Simulation summary

rhombohedral barium hexafluorogermanate (space group R-3m) / r2SCAN / E_ST (hole): 1.32 eV / energy of the self-trapped hole level above the valence band maximum: 3.58 eV / self-trapped hole (STH) migration energy: 0.04 eV
phenakite-type lithium molybdate / r2SCAN / E_ST (hole): 0.67 eV / energy of the self-trapped hole level above the valence band maximum: 1.72 eV
monoclinic HfAlAcCaO6 (space group Pc) / r2SCAN / E_ST (hole): 0.57 eV / energy of the self-trapped hole level above the valence band maximum: 1.64 eV
orthorhombic sodium tellurate (space group Pbcn) / r2SCAN / E_ST (hole): 1.20 eV / energy of the self-trapped hole level above the valence band maximum: 2.83 eV
alpha-sodium aluminate / r2SCAN / E_ST (hole): 0.77 eV / energy of the self-trapped hole level above the valence band maximum: 2.19 eV
NaBiMo2O8 (space group I-4) / r2SCAN+rVV10 (remark: no self-trapped carrier was found) / E_ST (hole): 0.00 eV
SiSF2 (space group Amm2) / r2SCAN+rVV10 / E_ST (hole): 0.47 eV / energy of the self-trapped hole level above the valence band maximum: 1.34 eV
SmTa3O9 (space group Pmc21) / r2SCAN / E_ST (hole): 1.00 eV / energy of the self-trapped hole level above the valence band maximum: 2.24 eV
Na4Al3HSi3O14 (space group Cc) / r2SCAN / E_ST (hole): 1.75 eV / energy of the self-trapped hole level above the valence band maximum: 3.58 eV
monoclinic AlBeZnLiS4 (space group Pc) / r2SCAN / E_ST (hole): 0.12 eV / energy of the self-trapped hole level above the valence band maximum: 0.93 eV
tetragonal ZnK3H5 (space group I4/mcm) / r2SCAN / E_ST (hole): 0.57 eV / energy of the self-trapped hole level above the valence band maximum: 1.43 eV
triclinic Rb8Zn8Mo12O49 (space group P1) / r2SCAN / E_ST (hole): 1.31 eV / energy of the self-trapped hole level above the valence band maximum: 2.70 eV